Relaxed structures from a DFT study of interstitial O near the interface of amorphous HfO2 on monolayer WSe2

They can include metastable forms and reference structures, such as a clean host or a free molecule. Learned potentials proposed many of the starting structures, and made any amorphous part.

A periodic cell (H8Hf50O105Se32W16), relaxed in r2SCAN+rVV10:
211
Lattice="13.1978 0 0 0 11.4296 0 0 0 20.1295" pbc="T T T"
Se 1.943 0.599 1.629
Se 5.228 0.639 1.595
Se 8.596 0.615 1.552
Se 11.876 0.604 1.602
Se 0.317 3.445 1.588
Se 3.577 3.435 1.617
Se 10.251 3.447 1.568
Se 6.905 3.454 1.568
Se 1.952 6.318 1.608
Se 5.22 6.294 1.552
Se 8.578 6.328 1.557
Se 11.878 6.311 1.581
Se 0.307 9.179 1.589
Se 3.554 9.22 1.591
Se 6.928 9.194 1.641
Se 10.243 9.186 1.576
W 8.591 2.509 3.226
W 6.906 5.379 3.21
W 10.224 5.351 3.229
W 5.168 8.194 3.208
W 6.921 11.185 3.235
W 1.942 2.5 3.297
W 5.25 2.526 3.266
W 11.865 2.507 3.268
W 0.293 5.348 3.256
W 3.606 5.35 3.256
W 1.946 8.241 3.269
W 8.641 8.198 3.254
W 11.87 8.22 3.256
W 0.303 11.067 3.289
W 3.607 11.086 3.292
W 10.216 11.086 3.259
Se 6.859 9.191 4.694
Se 5.277 0.642 4.949
Se 8.582 0.632 4.926
Se 11.853 0.609 4.947
Se 0.29 3.468 4.948
Se 6.944 3.48 4.877
Se 10.21 3.466 4.916
Se 1.928 6.311 4.895
Se 5.264 6.307 4.89
Se 8.569 6.278 4.885
Se 11.85 6.308 4.927
Se 3.594 9.165 4.944
Se 10.245 9.187 4.935
Se 1.949 0.591 4.966
Se 3.598 3.465 4.95
Se 0.302 9.164 4.955
O 6.538 9.309 6.381
H 8.868 7.491 6.929
H 2.817 5.971 7.002
H 0.276 0.381 7.613
O 5.678 3.444 7.647
O 3.521 6.338 7.556
O 0.987 2.121 7.744
O 8.659 8.055 7.684
O 10.99 2.502 7.817
O 13.123 10.922 7.793
H 7.196 6.178 7.966
Hf 6.036 1.595 8.129
O 6.336 6.611 8.061
O 4.042 0.953 8.22
O 2.538 9.55 8.176
Hf 6.645 8.716 8.316
O 8.055 1.287 8.366
O 13.089 5.034 8.44
O 0.929 7.683 8.495
Hf 12.693 3.161 8.619
Hf 4.885 5.009 8.604
O 6.13 10.791 8.661
O 11.84 8.591 8.91
Hf 2.45 2.004 9.049
O 10.612 6.312 8.99
O 4.759 8.654 9.014
O 3.185 3.946 9.058
Hf 2.868 7.629 9.068
Hf 0.494 9.648 9.131
Hf 3.926 10.554 9.222
Hf 9.908 2.029 9.353
Hf 9.936 8.175 9.355
Hf 12.676 6.657 9.536
O 8.721 3.724 9.616
O 8.048 9.235 9.72
O 9.805 11.252 9.762
O 2.119 0.14 9.87
Hf 7.773 11.336 9.941
O 6.06 1.735 10.07
O 4.173 6.336 10.075
O 0.866 2.921 10.216
O 6.09 4.755 10.183
O 11.717 1.366 10.294
O 11.324 3.675 10.311
O 1.695 6.284 10.549
Hf 9.9 5.161 10.616
O 2.215 9.129 10.584
O 8.945 7.013 10.873
O 12.983 10.608 10.934
Hf 2.364 4.37 11.017
O 3.305 2.331 11.06
Hf 7.216 3.277 11.057
O 13.119 8.051 11.136
O 8.478 1.456 11.181
O 10.451 9.043 11.22
O 4.447 10.774 11.222
O 11.6 6.079 11.358
Hf 11.078 11.136 11.381
O 6.38 7.884 11.637
O 7.146 10.509 11.712
Hf 12.624 2.663 11.798
Hf 5.311 6.12 11.752
Hf 1.614 11.034 11.82
O 8.831 4.239 12.104
Hf 1.733 7.763 12.097
Hf 8.407 8.686 12.065
Hf 4.516 1.291 12.242
O 3.77 4.847 12.313
O 0.882 4.259 12.362
O 3.784 7.879 12.44
O 0.786 1.302 12.639
O 6.379 2.039 12.59
O 6.351 4.534 12.604
Hf 11.685 7.679 12.62
Hf 5.291 9.365 12.589
O 11.325 1.249 12.79
O 9.444 10.713 12.935
O 3.013 0.237 13.176
Hf 7.706 0.533 13.179
O 1.364 9.52 13.152
O 11.788 3.739 13.329
O 0.475 7.065 13.537
O 9.754 8.092 13.528
O 5.637 11.299 13.593
O 7.188 8.973 13.745
O 11.947 9.508 13.681
O 8.653 2.227 13.913
O 3.77 2.522 13.856
Hf 7.909 4.192 13.935
O 5.261 6.378 13.99
Hf 0.041 5.065 14.114
O 8.05 6.215 14.077
O 11.46 6.226 14.124
Hf 10.605 2.393 14.3
Hf 4.413 4.388 14.314
Hf 1.985 1.598 14.389
O 2.774 5.554 14.598
O 4.815 9.008 14.629
O 0.73 3.138 14.808
Hf 10.274 10.027 14.787
Hf 6.673 7.511 15.037
Hf 0.389 9.45 15.039
O 6.32 3.929 15.11
O 7.761 11.321 15.144
O 9.673 4.278 15.173
Hf 9.787 6.503 15.167
Hf 3.539 7.272 15.223
O 10.263 0.645 15.368
O 1.317 11.272 15.368
Hf 5.688 10.721 15.522
O 2.064 8.561 15.748
O 10.203 8.356 15.964
O 11.99 10.326 16.038
O 11.563 2.598 16.134
O 13.166 5.197 16.141
O 2.358 2.091 16.422
O 7.977 6.835 16.425
O 5.237 7.063 16.376
O 4.295 3.977 16.496
O 6.125 1.147 16.622
O 6.705 9.325 16.589
O 4.073 11.064 16.78
Hf 8.376 0.782 16.944
O 8.192 2.863 16.911
Hf 0.299 3.228 16.868
O 12.903 8.011 16.865
Hf 6.246 3.387 17.069
O 10.231 5.859 17.133
O 2.989 6.589 17.071
Hf 11.457 0.574 17.177
Hf 2.008 0.16 17.348
Hf 10.148 3.736 17.282
O 9.669 10.603 17.251
O 0.16 1.192 17.577
Hf 1.721 8.004 17.812
Hf 10.867 8.904 17.812
Hf 12.415 6.136 17.92
O 10.034 1.698 18.034
Hf 3.276 3.122 18.033
O 6.496 5.126 18.07
O 11.959 4.111 18.181
Hf 4.779 6.469 18.199
O 1.481 3.773 18.34
Hf 8.208 6.422 18.299
O 1.441 9.963 18.266
Hf 5.131 0.495 18.381
O 7.351 0.05 18.531
Hf 7.132 9.419 18.51
O 8.908 8.351 18.625
O 3.159 1.127 18.749
O 5.271 2.565 18.664
O 11.844 10.528 18.725
O 0.858 6.617 18.892
O 6.49 7.495 18.908
O 3.653 8.082 18.924
H 12.804 10.389 18.86
O 9.049 4.574 18.958
O 11.331 7.418 18.986
O 3.673 4.963 19.14
H 4.166 8.912 19.133
H 2.746 5.273 19.199
O 5.319 10.097 19.182
H 8.468 3.969 19.437

A periodic cell (H8Hf50O105Se32W16, charge -2), relaxed in r2SCAN+rVV10:
211
Lattice="13.1978 0 0 0 11.4296 0 0 0 20.1295" pbc="T T T"
Se 8.775 0.669 1.497
Se 12.079 0.669 1.543
Se 7.081 3.498 1.522
Se 10.435 3.494 1.512
Se 5.404 6.363 1.525
Se 8.751 6.369 1.477
Se 12.081 6.355 1.519
Se 0.509 9.242 1.533
Se 7.112 9.257 1.492
Se 10.445 9.251 1.488
Se 2.141 0.654 1.598
Se 5.421 0.678 1.568
Se 0.516 3.497 1.553
Se 3.776 3.483 1.595
Se 2.148 6.367 1.57
Se 3.769 9.269 1.567
W 8.784 8.291 3.114
W 5.453 2.571 3.235
W 8.766 2.567 3.174
W 12.054 2.562 3.217
W 0.484 5.402 3.212
W 3.799 5.408 3.222
W 7.093 5.424 3.157
W 10.413 5.413 3.155
W 2.143 8.296 3.211
W 5.448 8.294 3.168
W 12.059 8.269 3.179
W 0.493 11.126 3.241
W 10.413 11.143 3.181
W 7.128 11.152 3.169
W 2.135 2.552 3.267
W 3.795 11.131 3.258
Se 8.766 0.666 4.849
Se 7.135 3.54 4.846
Se 2.123 6.379 4.846
Se 5.473 6.399 4.842
Se 8.756 6.386 4.788
Se 7.149 9.225 4.778
Se 10.399 9.226 4.831
Se 2.138 0.636 4.933
Se 5.496 0.653 4.898
Se 12.03 0.659 4.887
Se 0.474 3.524 4.907
Se 3.8 3.517 4.915
Se 10.389 3.535 4.853
Se 12.025 6.371 4.86
Se 0.485 9.212 4.891
Se 3.812 9.201 4.887
H 3.103 6.286 6.782
H 8.696 7.648 6.925
O 5.673 9.167 6.888
H 0.231 0.353 7.586
O 5.65 3.37 7.641
O 3.578 6.368 7.626
O 0.907 2.093 7.745
O 8.529 8.161 7.726
O 10.924 2.473 7.844
O 13.114 10.881 7.766
O 3.976 0.914 8.22
Hf 5.961 1.531 8.218
O 6.318 6.478 8.158
O 2.551 9.451 8.184
O 13.007 5.03 8.446
H 7.171 6.08 8.379
Hf 6.429 8.608 8.437
O 7.987 1.25 8.453
O 0.879 7.673 8.532
Hf 12.633 3.152 8.624
Hf 4.856 4.927 8.579
O 11.786 8.588 8.929
O 6.05 10.811 8.91
Hf 2.376 1.949 9.043
O 3.145 3.857 9.035
O 10.544 6.301 9.011
Hf 2.817 7.57 9.145
Hf 0.469 9.639 9.139
Hf 3.88 10.492 9.235
Hf 9.879 2.005 9.397
Hf 9.871 8.172 9.359
Hf 12.614 6.654 9.55
O 4.652 8.59 9.484
O 8.675 3.703 9.648
O 2.028 0.072 9.812
O 9.821 11.26 9.789
O 8.081 9.231 9.871
Hf 7.767 11.268 9.988
O 5.908 1.826 10.146
O 3.988 6.105 10.137
O 0.823 2.944 10.206
O 6.051 4.74 10.18
O 11.723 1.354 10.305
O 11.271 3.647 10.323
Hf 9.857 5.142 10.646
O 1.575 6.278 10.58
O 2.116 9.11 10.618
O 8.897 6.977 10.907
Hf 2.368 4.385 10.976
O 12.981 10.594 10.953
O 3.189 2.263 11.081
Hf 7.165 3.263 11.064
O 8.396 1.418 11.227
O 13.036 8.042 11.172
O 10.428 9.008 11.244
O 4.242 10.793 11.294
O 11.561 6.047 11.378
Hf 11.085 11.104 11.396
O 6.327 7.829 11.685
O 7.009 10.499 11.74
Hf 12.619 2.653 11.797
Hf 5.249 6.075 11.757
Hf 1.657 11.014 11.813
O 8.836 4.183 12.144
Hf 1.64 7.762 12.126
Hf 8.337 8.675 12.051
Hf 4.463 1.308 12.269
O 3.75 4.749 12.347
O 0.873 4.269 12.356
O 3.703 7.832 12.443
O 0.759 1.283 12.632
O 6.365 4.56 12.576
Hf 11.603 7.669 12.623
Hf 5.211 9.35 12.565
O 6.328 2.067 12.656
O 11.286 1.234 12.786
O 9.368 10.688 12.917
O 2.969 0.234 13.247
Hf 7.636 0.522 13.181
O 1.321 9.53 13.166
O 11.768 3.721 13.329
O 9.686 8.081 13.544
O 0.4 7.11 13.605
O 5.571 11.296 13.602
O 11.879 9.515 13.672
O 7.124 8.969 13.755
O 3.71 2.505 13.893
Hf 7.855 4.153 13.939
O 8.602 2.193 13.954
O 5.19 6.339 13.997
Hf 0.01 5.059 14.102
O 7.995 6.182 14.084
O 11.4 6.198 14.12
Hf 10.562 2.38 14.282
Hf 1.919 1.572 14.397
Hf 4.315 4.375 14.352
O 2.677 5.56 14.586
O 4.747 8.994 14.603
O 0.688 3.14 14.808
Hf 10.2 10.007 14.775
Hf 6.622 7.487 15.018
Hf 0.323 9.414 15.035
O 6.241 3.92 15.1
O 7.715 11.296 15.146
O 9.627 4.261 15.172
Hf 9.732 6.485 15.16
Hf 3.481 7.274 15.207
O 10.233 0.625 15.345
O 1.235 11.258 15.383
Hf 5.633 10.696 15.516
O 2.029 8.576 15.751
O 10.161 8.335 15.962
O 11.926 10.29 16.045
O 11.519 2.583 16.118
O 13.118 5.187 16.133
O 2.296 2.085 16.433
O 7.925 6.831 16.419
O 5.179 7.067 16.361
O 4.225 3.978 16.508
O 6.07 1.135 16.606
O 6.653 9.311 16.585
O 12.877 7.993 16.841
O 4.015 11.057 16.767
Hf 8.319 0.775 16.93
O 8.131 2.857 16.897
Hf 0.25 3.216 16.861
Hf 6.191 3.383 17.059
O 10.177 5.846 17.127
O 2.939 6.582 17.055
Hf 11.409 0.561 17.155
O 9.608 10.595 17.236
Hf 1.957 0.145 17.343
Hf 10.097 3.724 17.267
O 0.104 1.184 17.577
Hf 1.68 7.999 17.805
Hf 10.815 8.901 17.8
Hf 12.376 6.124 17.905
O 9.981 1.687 18.007
Hf 3.218 3.114 18.045
O 6.445 5.122 18.05
O 11.907 4.1 18.165
Hf 4.735 6.468 18.186
O 1.425 3.773 18.335
Hf 8.168 6.414 18.292
O 1.391 9.955 18.267
Hf 5.087 0.491 18.37
O 7.302 0.054 18.52
Hf 7.095 9.418 18.513
O 8.873 8.342 18.601
O 3.115 1.118 18.739
O 5.222 2.563 18.651
O 11.786 10.531 18.713
O 8.998 4.553 18.932
O 0.817 6.604 18.876
O 6.45 7.492 18.875
O 3.608 8.082 18.901
H 12.742 10.398 18.87
O 11.292 7.41 18.958
O 3.626 4.966 19.124
H 4.121 8.913 19.108
O 5.267 10.085 19.132
H 2.703 5.283 19.199
H 8.438 3.959 19.451

A periodic cell (H8Hf50O105Se32W16), relaxed in HSE06+D3(BJ):
211
Lattice="13.1978 0 0 0 11.4296 0 0 0 20.1295" pbc="T T T"
Se 1.938 0.605 1.634
Se 5.22 0.648 1.606
Se 8.588 0.625 1.561
Se 11.867 0.61 1.609
Se 3.57 3.445 1.622
Se 0.309 3.453 1.596
Se 6.899 3.464 1.579
Se 10.245 3.456 1.577
Se 1.943 6.327 1.616
Se 5.213 6.3 1.565
Se 8.574 6.335 1.572
Se 11.871 6.32 1.592
Se 0.301 9.187 1.599
Se 3.544 9.226 1.6
Se 10.235 9.193 1.589
Se 6.921 9.2 1.661
W 8.584 2.518 3.221
W 3.597 5.357 3.25
W 6.9 5.388 3.208
W 10.217 5.359 3.226
W 5.158 8.2 3.204
W 6.914 11.196 3.231
W 1.937 2.508 3.286
W 5.241 2.536 3.258
W 11.859 2.514 3.261
W 0.288 5.357 3.251
W 1.939 8.248 3.264
W 8.634 8.204 3.253
W 11.864 8.229 3.252
W 0.297 11.075 3.281
W 3.601 11.093 3.284
W 10.206 11.093 3.253
Se 6.851 9.2 4.676
Se 1.942 0.601 4.941
Se 8.575 0.644 4.906
Se 11.847 0.615 4.925
Se 5.268 0.653 4.924
Se 0.286 3.474 4.925
Se 3.59 3.472 4.925
Se 6.936 3.488 4.858
Se 10.205 3.473 4.898
Se 1.924 6.317 4.879
Se 5.253 6.314 4.87
Se 8.564 6.284 4.87
Se 11.846 6.316 4.907
Se 0.295 9.173 4.934
Se 3.585 9.174 4.924
Se 10.24 9.196 4.917
O 6.561 9.298 6.349
H 8.867 7.49 6.922
H 2.819 5.973 6.997
H 0.279 0.367 7.619
O 5.67 3.449 7.649
O 3.514 6.329 7.562
O 8.659 8.049 7.674
O 0.992 2.127 7.756
O 10.992 2.505 7.819
O 13.132 10.909 7.788
H 7.188 6.187 7.925
O 6.334 6.613 8.045
Hf 6.036 1.6 8.115
O 4.042 0.956 8.226
O 2.531 9.549 8.196
Hf 6.64 8.722 8.29
O 8.053 1.28 8.353
O 13.075 5.036 8.441
O 0.93 7.676 8.509
Hf 12.691 3.164 8.619
Hf 4.888 5.013 8.618
O 6.13 10.795 8.639
O 11.834 8.576 8.911
O 10.598 6.313 8.986
O 4.76 8.668 8.989
Hf 2.453 2.009 9.06
O 3.187 3.952 9.081
Hf 2.873 7.632 9.068
Hf 0.486 9.632 9.129
Hf 3.928 10.559 9.227
Hf 9.899 2.027 9.341
Hf 9.922 8.174 9.354
Hf 12.662 6.656 9.534
O 8.716 3.714 9.618
O 8.035 9.241 9.694
O 9.791 11.259 9.759
O 2.141 0.149 9.898
Hf 7.76 11.34 9.934
O 6.075 1.73 10.049
O 4.202 6.364 10.069
O 0.859 2.918 10.219
O 6.089 4.755 10.199
O 11.699 1.367 10.3
O 11.317 3.675 10.31
Hf 9.89 5.16 10.603
O 1.722 6.278 10.563
O 2.207 9.127 10.594
O 8.945 7.023 10.866
O 12.968 10.606 10.923
Hf 2.357 4.355 11.038
O 3.31 2.339 11.066
Hf 7.211 3.264 11.063
O 13.12 8.036 11.136
O 8.473 1.453 11.174
O 10.44 9.051 11.218
O 4.477 10.766 11.219
O 11.583 6.083 11.346
Hf 11.06 11.141 11.374
O 6.387 7.88 11.658
O 7.17 10.5 11.717
Hf 12.612 2.649 11.797
Hf 5.314 6.119 11.758
Hf 1.585 11.02 11.825
O 8.801 4.262 12.09
Hf 1.737 7.754 12.097
Hf 8.413 8.685 12.074
Hf 4.504 1.275 12.246
O 3.769 4.861 12.314
O 0.869 4.236 12.37
O 3.785 7.885 12.46
O 0.772 1.29 12.647
O 6.371 2.01 12.573
O 6.323 4.508 12.628
Hf 11.691 7.667 12.621
Hf 5.302 9.359 12.601
O 11.321 1.241 12.791
O 9.453 10.711 12.948
O 2.996 0.235 13.16
Hf 7.707 0.528 13.179
O 1.355 9.505 13.159
O 11.77 3.722 13.323
O 0.476 7.014 13.507
O 9.763 8.094 13.534
O 5.633 11.288 13.595
O 11.964 9.476 13.701
O 7.2 8.976 13.752
O 8.654 2.233 13.888
O 3.767 2.514 13.853
Hf 7.916 4.2 13.935
O 5.282 6.381 13.997
Hf 0.011 5.042 14.109
O 8.058 6.214 14.094
O 11.451 6.219 14.117
Hf 10.598 2.379 14.305
Hf 4.449 4.375 14.302
Hf 1.981 1.601 14.385
O 2.834 5.538 14.622
O 4.84 9.002 14.642
O 0.715 3.125 14.814
Hf 10.3 10.015 14.785
Hf 6.68 7.52 15.046
O 6.344 3.918 15.122
Hf 0.406 9.455 15.052
O 7.744 11.344 15.148
O 9.67 4.268 15.175
Hf 9.79 6.502 15.178
Hf 3.563 7.263 15.228
O 10.259 0.637 15.371
O 1.336 11.272 15.371
Hf 5.693 10.728 15.532
O 2.068 8.54 15.742
O 10.226 8.351 15.971
O 12.001 10.337 16.03
O 11.553 2.591 16.141
O 13.156 5.189 16.134
O 2.358 2.089 16.418
O 7.992 6.864 16.431
O 5.254 7.061 16.386
O 4.32 3.949 16.494
O 6.138 1.142 16.648
O 6.703 9.345 16.609
O 4.086 11.076 16.792
O 8.2 2.85 16.927
Hf 0.293 3.227 16.874
O 12.92 8.011 16.869
Hf 8.377 0.774 16.957
Hf 6.257 3.386 17.08
O 10.22 5.845 17.133
O 3.013 6.605 17.083
Hf 11.457 0.568 17.179
Hf 2.014 0.171 17.349
Hf 10.148 3.725 17.296
O 9.681 10.602 17.253
O 0.16 1.193 17.572
Hf 1.731 8.006 17.811
Hf 10.855 8.903 17.824
Hf 12.424 6.142 17.913
O 10.038 1.69 18.039
Hf 3.284 3.122 18.026
O 6.508 5.134 18.065
O 11.962 4.114 18.177
Hf 4.789 6.476 18.209
O 1.447 9.965 18.247
O 1.491 3.772 18.327
Hf 8.213 6.426 18.299
Hf 5.14 0.497 18.394
O 7.362 0.04 18.548
Hf 7.122 9.418 18.53
O 8.905 8.357 18.64
O 3.167 1.135 18.747
O 5.275 2.564 18.669
O 11.859 10.518 18.72
H 12.817 10.375 18.828
O 0.859 6.623 18.885
O 6.499 7.489 18.925
O 3.66 8.083 18.942
O 9.048 4.581 18.97
O 11.325 7.406 18.974
O 3.685 4.96 19.137
H 4.167 8.909 19.148
H 2.762 5.266 19.194
O 5.323 10.103 19.201
H 8.473 3.987 19.458

A periodic cell (H8Hf50O105Se32W16, charge -2), relaxed in HSE06+D3(BJ):
211
Lattice="13.1978 0 0 0 11.4296 0 0 0 20.1295" pbc="T T T"
Se 6.916 3.448 1.541
Se 1.948 0.587 1.611
Se 5.252 0.624 1.595
Se 8.597 0.595 1.556
Se 11.887 0.604 1.601
Se 0.321 3.447 1.583
Se 3.589 3.43 1.6
Se 10.258 3.449 1.557
Se 1.956 6.319 1.589
Se 5.231 6.306 1.566
Se 8.578 6.34 1.552
Se 11.883 6.316 1.567
Se 0.32 9.176 1.591
Se 3.585 9.194 1.604
Se 6.934 9.191 1.582
Se 10.243 9.186 1.583
W 5.272 2.523 3.231
W 8.587 2.508 3.19
W 11.872 2.506 3.246
W 3.594 5.347 3.226
W 0.31 5.359 3.23
W 6.923 5.36 3.181
W 10.227 5.361 3.201
W 1.961 8.219 3.248
W 5.259 8.227 3.202
W 8.582 8.233 3.217
W 11.873 8.213 3.236
W 6.933 11.1 3.215
W 10.229 11.085 3.239
W 1.954 2.491 3.259
W 0.316 11.067 3.27
W 3.614 11.082 3.254
Se 6.957 3.469 4.836
Se 5.269 6.298 4.822
Se 8.564 6.311 4.843
Se 1.97 0.589 4.923
Se 5.289 0.619 4.884
Se 8.574 0.622 4.874
Se 11.863 0.606 4.913
Se 0.308 3.469 4.901
Se 3.61 3.453 4.893
Se 10.205 3.471 4.867
Se 1.951 6.307 4.881
Se 11.856 6.305 4.885
Se 0.314 9.155 4.915
Se 3.628 9.162 4.891
Se 6.917 9.182 4.857
Se 10.221 9.173 4.889
H 5.051 7.52 7.053
O 5.534 3.645 7.33
H 8.321 7.048 7.475
H 2.445 5.432 7.639
H 0.303 0.224 7.679
O 3.19 6.043 7.684
O 0.934 2.018 7.752
O 10.918 2.526 7.826
O 5.469 7.121 7.818
O 0.03 10.738 7.826
O 3.186 9.225 8.048
O 8.302 7.745 8.135
O 4.154 0.952 8.35
O 13.113 4.987 8.425
Hf 5.842 2.077 8.498
O 7.767 1.435 8.585
Hf 12.68 3.102 8.602
Hf 4.954 5.089 8.586
O 0.941 7.736 8.597
O 6.106 10.274 8.932
O 3.229 3.778 9.022
O 11.762 8.505 8.961
Hf 2.411 1.908 9.062
Hf 2.893 7.556 9.122
O 10.62 6.197 9.154
Hf 0.299 9.56 9.343
Hf 4.034 10.44 9.314
Hf 9.922 2.036 9.39
Hf 6.507 8.121 9.417
Hf 9.903 8.038 9.511
Hf 12.722 6.558 9.596
O 2.127 0.017 9.793
O 5.829 3.619 9.803
O 8.779 3.73 9.786
O 9.721 11.348 9.752
O 6.332 6.154 9.854
Hf 7.623 11.273 9.982
O 4.6 8.517 10.052
O 8.209 9.191 10.065
O 11.775 1.34 10.152
O 0.892 2.935 10.178
O 3.903 5.917 10.24
O 11.37 3.627 10.332
O 5.979 1.249 10.487
O 2.096 9.101 10.544
O 1.543 6.233 10.627
Hf 9.992 5.087 10.842
Hf 2.525 4.351 10.97
O 12.975 10.663 11.035
O 3.226 2.215 11.102
Hf 7.287 3.081 11.084
O 13.051 8.091 11.149
O 9.129 6.975 11.163
O 8.455 1.364 11.338
O 10.523 9.081 11.31
Hf 11.053 11.2 11.339
O 11.755 5.995 11.445
O 4.18 10.777 11.404
Hf 5.329 6.128 11.738
O 6.468 7.951 11.671
Hf 12.733 2.67 11.78
O 7.064 10.496 11.809
Hf 1.757 11.037 11.836
Hf 1.682 7.779 12.102
O 6.7 4.719 12.211
Hf 8.479 8.793 12.198
Hf 4.554 1.34 12.298
O 9.12 3.96 12.323
O 3.988 4.62 12.345
O 1.012 4.196 12.37
O 11.257 1.357 12.615
O 3.72 7.813 12.556
Hf 5.239 9.404 12.556
O 0.792 1.268 12.658
Hf 11.669 7.672 12.66
O 6.433 2.236 12.835
O 9.4 10.677 12.999
O 1.401 9.534 13.145
O 3.02 0.285 13.283
Hf 7.677 0.549 13.251
O 11.884 3.737 13.311
O 0.435 7.099 13.537
O 5.615 11.343 13.595
O 9.779 8.121 13.667
O 7.205 8.984 13.83
O 11.993 9.436 13.793
Hf 7.854 4.114 13.897
O 5.281 6.31 13.935
O 3.733 2.518 13.961
Hf 0.1 5.059 14.071
O 8.039 6.146 14.113
O 11.437 6.197 14.141
O 8.632 2.146 14.168
Hf 10.604 2.431 14.214
Hf 1.939 1.58 14.428
Hf 4.242 4.397 14.391
O 2.662 5.64 14.486
O 4.82 9.04 14.573
O 0.731 3.151 14.838
Hf 10.324 9.962 14.846
Hf 6.665 7.462 14.983
O 10.674 0.57 15.081
O 6.197 3.97 15.051
Hf 3.532 7.354 15.103
Hf 0.401 9.384 15.113
O 9.611 4.28 15.194
Hf 9.77 6.478 15.191
O 7.654 11.372 15.214
O 1.244 11.292 15.417
Hf 5.613 10.742 15.54
O 2.231 8.717 15.726
O 11.495 2.643 16.104
O 13.145 5.174 16.092
O 10.258 8.293 16.083
O 12.007 10.173 16.236
O 5.196 7.094 16.294
O 7.948 6.945 16.429
O 2.314 2.104 16.474
O 4.189 4.061 16.556
O 13.195 7.854 16.603
O 6.037 1.19 16.665
O 6.553 9.405 16.69
O 4.014 11.117 16.803
Hf 0.222 3.254 16.875
Hf 11.422 0.598 17.03
Hf 8.216 0.824 17.014
O 8.073 2.91 16.968
Hf 6.136 3.393 17.016
O 2.967 6.593 16.953
O 9.583 10.693 16.957
O 10.12 5.862 17.171
Hf 10.076 3.751 17.263
Hf 1.921 0.167 17.373
O 0.079 1.207 17.571
Hf 1.745 8 17.75
Hf 12.419 6.222 17.782
O 9.95 1.678 17.906
Hf 10.576 9.035 17.918
O 6.449 5.144 17.984
Hf 3.176 3.136 18.083
O 11.897 4.186 18.117
Hf 4.703 6.424 18.096
O 1.409 9.94 18.237
Hf 8.115 6.422 18.278
Hf 5.029 0.533 18.416
O 1.383 3.761 18.379
O 7.271 0.042 18.588
Hf 6.912 9.407 18.608
O 5.186 2.603 18.652
O 8.769 8.422 18.695
O 3.082 1.143 18.791
O 0.823 6.625 18.817
O 11.411 7.581 18.837
O 11.523 10.698 18.789
O 6.387 7.453 18.889
O 3.635 8.023 18.89
O 8.961 4.592 18.963
H 12.439 10.544 19.048
O 3.579 5.002 19.134
H 4.099 8.855 19.146
H 2.666 5.328 19.224
O 5.159 10.135 19.234
H 8.38 3.998 19.445
